DFT results

Within HSE06, TlNiAlF6 [P312] is found to have an electron band mass of 4.35 m₀.
Within r2SCAN+rVV10, Ca2MnCl6 [R-3] (remark: doubtful) is found to have a hole effective mass (harmonic mean over directions) of 5.624 m₀.